DFT results

Within rev-vdW-DF2//r2SCAN+rVV10, the reaction Hf(OCH3)2* + F* + Si(CH3)3(OCH3)(g) → Hf(OCH3)3* + SiF(CH3)3(g) at the added Hf atom (originally bonded to 6 F) on HfF4(100) plus one HfF4 unit (1.52 nm² cell) (remark: not checked against measurements) is found to have a ΔE of ligand uptake of -0.49 eV.
Within HSE06, nickel on the aluminum site in AlN (aluminum nitride) (charge -2, spin 1/2, about Cs symmetry, nucleus: Al with 4 N at 1.82 to 1.93 Å, 3.05 Å from the atom with the most spin) (remark: the isotropic part lacks core polarization) is found to have a smallest-magnitude principal component of A(²⁷Al) of -0.93 MHz, a principal ²⁷Al hyperfine coupling of second-largest magnitude of -3.32 MHz and a ²⁷Al principal hyperfine constant A_ii (largest in magnitude) of -3.38 MHz.
Within LAK on r2SCAN geometries, Ca-doped InAs (F-43m, 5.6×10²⁰ cm⁻³, 3.12% of In sites substituted) (periodic array of neutral dopants, at the undoped r2SCAN+rVV10 lattice, no spin-orbit coupling) (remark: not checked against measurements) is found to have a doping-induced valence band edge shift (aligned at the host cores) of 0.021 eV, an unfolded weight at the valence band edge E_v of 97 %, a Ca contribution to the valence band maximum of 1.6 %, a CBM energy of the doped crystal relative to the pristine CBM, after alignment at the host cores of 0.107 eV, a Bloch character retained by the conduction band edge of 93 % and a projection of the CBM state onto Ca of 0.1 %.
[Pd(SO4)(OH)(H2O)2]⁻(aq) (square planar, singlet, ligand bound by 1 sulfuryl O; ligand, in any protonation state: sulfate) was studied in ωB97M-V/SMD//B3LYP-D4 with no outer waters, where its IAO partial charge of Pd equals 0.97 e, its q_IAO(SO4 ligand) equals -1.61 e, its sum of IAO atomic charges over the OH ligand equals -0.60 e, its mean IAO partial charge on the H₂O ligands equals 0.12 e and its highest IAO charge on any H atom equals 0.445 e.
Lead on the silicon site in β-silicon nitride (neutral) was studied in r2SCAN + T-matrix (remark: not checked against measurements; this method makes the pure crystal's conductivity far too high), where its lowest phonon scattering resonance frequency (sharp or broad) from phase-shift analysis equals 2.5 THz.
platinum impurity at the (11-22)[1-100] symmetric tilt boundary in hexagonal close-packed ruthenium (one solute atom per 0.95 nm²) was studied in r²SCAN (remark: only its sign was checked against measurements; the host has moments that may be an artifact), where its Rice-Wang strengthening energy per solute atom (positive = strengthening, negative = embrittling), solute in its most stable site on either fracture surface equals -0.70 eV and its change in the Griffith work of interfacial separation due to the solute (most stable site on either fracture surface) equals -0.12 J/m2.
Within r²SCAN, an O atom (bonded to 1 In, 1 Ga and 2 Zn; 2.53 Å from the defect) at an O vacancy with one H 2.4 Å away (charge -1; as H on metal; the missing O was bonded to 2 In, 1 Ga and 1 Zn; the metals nearest to the vacant site are In at 1.5 Å, In at 1.8 Å, Zn at 2.6 Å, Ga at 2.9 Å and Zn at 3.7 Å) in amorphous InGaZnO_x (In/Ga/Zn molar ratio 5/1/3) (remark: not checked against measurements; a learned potential made the glass; it may ionize in a larger cell; metals trap two of the electrons, and in HSE06 such forms are almost never as stable as charge +1; without the cell's charged background, about 0.2 eV higher per unit of positive charge; with the core hole its sign may differ) is found to have an O 1s BE shift (initial state only) vs. mean O BE of the defect-free film of 0.00 eV and an initial-state O 1s core-level binding energy shift relative to the same atom in the defect-free structure of -0.27 eV.
An ordered monolayer of the carboxylic acid C7HF5O2 (R-COOH → RCOO* + H*, R = pentafluorophenyl, H* on a surface anion) on bare GaN(10-10) surface (3.04 molecules per nm², 1 per cell) was studied in rev-vdW-DF2, where its average number of bonds formed with the substrate equals 2 per molecule and its average adsorbate–substrate bond length d(O–Ga) equals 2.01 Å.
An In atom (with a share of the trapped electrons; neighbours O at 2.17, 2.25, 2.30, 2.32 and 2.45 Å; nearest metal Zn at 2.79 Å; 3.53 Å from the defect) at interstitial H (charge -1; as a hydroxyl; nearest metals Zn at 2.4 Å, In at 2.6 Å, In at 2.6 Å, In at 2.7 Å and In at 2.9 Å) in amorphous InZnO_x (In/Zn = 5/1) was studied in HSE06 on r2SCAN geometries (remark: such values missed their lab check, which had only other elements; a learned potential made the glass; metals trap two of the electrons, and in HSE06 such forms are almost never as stable as charge +1; includes a lasting rearrangement of the glass), where its C_Q(¹¹⁵In) equals -326 MHz and its quadrupolar asymmetry equals 0.06.
Within HSE06, oxygen on the carbon site next to scandium on the silicon site in 4H-silicon carbide (4H polytype, charge 0, spin 1/2, on the hexagonal site of C and the quasi-cubic site of Si, about C1 symmetry, nucleus: Sc with 1 O at 2.05 Å and 3 C at 2.11 to 2.15 Å, part of the defect, 3.05 Å from the atom with the most spin) (remark: transition-metal guests' couplings missed their lab check) is found to have an isotropic component of the ⁴⁵Sc hyperfine interaction of 30.6 MHz and a (A_∥ − a_iso)/2 for the ⁴⁵Sc nucleus of 13.5 MHz.
An N atom (bonded to 4 Ga at 1.93 to 1.97 Å; 3.2 Å from the defect's centre; 6.1 Å into the GaN from the interface at the N face (000-1) of GaN) at an N vacancy (charge +1; 6.2 Å into the GaN from the interface at the N face (000-1) of GaN) in a stack of pseudomorphic Al0.25Ga0.75N on GaN(0001) was studied in r2SCAN ΔSCF on HSE06 geometries (remark: atoms' shifts narrowly missed their lab check; one small model of the interface; the alloy is an ordered stand-in), where its ΔBE(N 1s) vs. the interior average of defect-free GaN equals 0.38 eV.
The band of the O-H stretch of hydrogen-bonded OH bonded to Ga and Hf (one mode per cell) at the reacting site after the step O-H* + GaEt3 → O-GaEt2* + C2H6 on hydroxylated monoclinic HfO2(-111), with 2.3 terminal OH and 2.3 bridging OH per nm² (1.3 nm² cell) was studied in r2SCAN+rVV10 (remark: the product may have lower forms), where its average length of the stretching bonds equals 0.966 Å, its axial component of the bond's Cartesian interatomic force constant equals 47.3 eV/Å² and its hydrogen-bonded H···O separation equals 2.13 Å.
Within r2SCAN+rVV10, the etch step (*O)SiF3 + HF(g) + NH3(g) → *OH + NH3(g) + SiF4(g) (HF breaking the last Si-O back bond, with NH3 as the proton's relay; once the site has reacted with 2 HF) on amorphous SiO2 with 4.1 F per nm² (at the Si that starts bonded to F at 1.56, F at 1.57, F at 1.57 and O at 1.60 Å, whose 1.60 Å bond breaks, 1.45 nm² cell) (remark: one patch of a glass that a learned potential made; one site of one small amorphous model; the saddle covers only a later part of the step; the surface is metastable, as it has a lower form) is found to have a zero-point energy difference, transition state minus isolated reactants of 0.17 eV.
A recoiling O atom in InGaZnO4 (layered, Ga/Zn-ordered structure, axes b < a < c, bonded to 2 Ga and 2 Zn, 182-atom cell at 0 K, kicked about 3° off the line of one of its bonds, towards that neighbour, 3° from pointing at a bonded neighbour, 82° from the c axis, on a line that passes 0.1 Å from the Ga atom 1.9 Å ahead, one trajectory after a recoil of 35.7 eV) was studied in r²SCAN (remark: not checked against measurements), where its total formation energy of the relaxed residual defects equals 6.16 eV.
The reaction SiCl3* → SiCl2* + Cl* (further dissociation; following Si2Cl6 → SiCl3* + SiCl3*; the grafted Si is bonded to one Si of the surface; SiCl3 = trichlorosilyl) on bare p(2×2) reconstruction of Si(100), dimers buckled (1.18 nm² cell) was studied in r2SCAN+rVV10, where its Cl-Si bond length of the newly formed bond in the product equals 2.09 Å and its Si-Si bond length of the newly formed bond in the product equals 2.42 Å.
Within RPBE ΔSCF on r2SCAN+rVV10 geometries, a C atom (in CO; bonded to O, and to O of the surface) of reacted dicobalt hexacarbonyl tert-butylacetylene (split into C10H10Co2O4 (on Ir), CO (on Ir and O) and CO2 (with O from the slab, with no bond to the surface)) on (111) surface of iridium with 25% of its fcc hollows occupied by oxygen in a 2×2 superstructure (coverage 0.98 per nm²) (remark: not checked against measurements; other products may be lower) is found to have a core-level C 1s binding-energy shift (relative to C bonded to O and Co in gaseous CCTBA, a mean over 6 such atoms, after adding the adsorbate-free surface's work function) of 1.22 eV.
Within harmonic transition-state theory on rev-vdW-DF2, the reaction Ti(N(CH3)2)2Cl2* + SiCl3* → Ti(N(CH3)2)2Cl* + SiCl4* on Si/Ti-terminated C54-TiSi2(131) (axes a < b < c) (remark: this method missed its lab check on barriers; close to its periodic image, so may depend on the cell's size; only an estimate, as no saddle converged; further bonds break past the saddle) is found to have a log10 of the forward reaction rate per site in s⁻¹ at unit coverages and 200 °C of -3.2, a log10 of the forward reaction rate per site in s⁻¹ at unit coverages and 300 °C of -0.1, a log10 of the forward reaction rate per site in s⁻¹ at unit coverages and 400 °C of 2.2 and a base-10 logarithm of the per-site reverse rate constant in s⁻¹ at 300 °C and unit coverages of 13.1.
Within rev-vdW-DF2, the reaction CH3CH2OH* + I* → CH3CH2O* + HI* on Mo(110) precovered with 5.3 I per nm² (1.12 nm² cell) (remark: this method missed its lab check on clean surfaces' barriers; the layer rearranges into a higher form than its reference, and a lower one may exist) is found to have an activation barrier with respect to the separately adsorbed reactants of 1.52 eV, an E_a,rev (from separately adsorbed products) of 0.71 eV and a transition-state energy relative to that on the clean surface, both referenced to the gas phase of 1.32 eV.
Within HISS, hydrogen at an interstitial site next to interstitial oxygen in beta-gallium oxide (net spin 1 μB at charge 0 and 0 μB at charge -1, in a metastable form at charge -1) (remark: one charge is never the lowest (negative U); the host also self-traps holes; such barriers missed their lab check, and real ones can be far lower) is found to have a non-radiative hole-capture barrier by Marcus theory, starting from charge state -1 of 0.10 eV.
An O atom (neighbours Ga at 1.83 Å (which has 4 O), Ga at 1.87 Å (4 O), Zn at 1.93 Å (3 O); 2.88 Å from the defect) at an O vacancy holding two H (charge 0; as two H on metals; the missing O was bonded to 2 Ga and 1 Zn; nearest metals Ga at 1.8 Å, Ga at 2.1 Å, Zn at 2.1 Å, Ga at 3.5 Å and Zn at 3.7 Å) in amorphous Ga-Zn oxide (Ga:Zn = 1:1) was studied in r²SCAN (remark: such values missed their lab check; a learned potential made the glass), where its C_Q (e²qQ/h) of ¹⁷O equals 5.36 MHz and its quadrupolar asymmetry equals 0.14.
Within rev-vdW-DF2, the surface reaction SiH2I2(ad) → SiH2I(ad) + I(ad) on the Si termination of tetragonal WSi2(112) in the presence of preadsorbed Si (14.5 atoms per nm²) (1.24 nm² cell) (remark: this method missed its lab check on clean surfaces' barriers; an adsorbed state may be short-lived; the barrier may be far too high, as the path may not begin at the reactant's lowest pose; the search may have missed a lower arrangement of the layer) is found to have an E_a,rev (from separately adsorbed products) of 1.63 eV.
Within r2SCAN+rVV10, a Co atom (in C6H5CoO; bonded to 6 C, and to 4 Cu of the surface) of the adsorbed product of the step CoCp(CO)2 → Co(C5H5)(CO)* + CO* on bare Cu(110) (coverage 0.93 per nm²) (remark: the product may have lower forms) is found to have a min. Co-C bond distance of 1.76 Å, a maximum Co–C bond length of 2.18 Å, a shortest Co–Cu_surf bond distance of 2.54 Å, a length of the longest bond from cobalt to surface copper of 2.70 Å and a vertical position with respect to the top non-H surface atom prior to adsorption of 1.5 Å.
An O atom (bonded to 1 In, 1 Ga and 2 Zn at 1.87 to 2.26 Å) in amorphous InGaZnO_x (In/Ga/Zn molar ratio 2/1/2) (defect-free, quenched sample 7) was studied in r²SCAN (remark: such values missed their lab check; a learned potential made the glass), where its C_Q (e²qQ/h) of ¹⁷O equals 1.68 MHz and its quadrupolar asymmetry equals 0.64.
Within HSE06, an O vacancy near the interface of HfO2/SiO2 on Si(001) (model 2) (0.6 Å into the amorphous SiO2 from interface 3, the second interface of SiO2 with HfO2, at a site bonded to 1 Hf + 1 Si, Fermi level at the VBM of Si, against O2 molecules) (remark: one site in one model; a nearby site is lower; a lower state of another sort isn't counted; not checked against measurements) is found to have an E_form(q = +2) of 5.79 eV.